DFT results

rev-vdW-DF2 predicts that Ru(cyclo[C(CHCH3)CHCHCHCH]) adsorbed on Ru/Si-terminated CsCl-type RuSi(110) precovered with 12.3 Si per nm² (0.97 nm² surface supercell) (remark: the surface itself rearranges) has a minimum adsorbate–surface Ru–Si distance of 2.29 Å, a d_min(Ru_ads-Ru_surf) of 3.09 Å, a minimum adsorbate–surface C–Si distance of 1.97 Å, a largest C-C bond length inside the adsorbate of 1.53 Å and a longest Ru–C bond in the adsorbed species of 2.48 Å.